Computed values

r²SCAN+rVV10 predicts that a surface Pt atom (bonded to 9 Pt, and to F of the adsorbate; 0.1 Å above the adsorbate-free surface's top heavy atom; one of 2 alike) beside reacted NF3 (split into FN (on Pt) and 2 × F (on Pt)) on bare (111)-oriented platinum surface (at a coverage of 0.94/nm²) (remark: other products may be lower) has a shortest bond length Pt-Pt of 2.73 Å, a longest bond length Pt-Pt of 2.85 Å and a bond length Pt-F (to the adsorbate) of 1.95 Å.